First-principles data

Compound, Theory, Remark, Effective work function (EWF) [eV]
"largely disordered La–a-ZrO₂ interface, with 7 interfacial O atoms per nm²", r2SCAN, a learned potential made the glass; this method failed its lab check, 3.614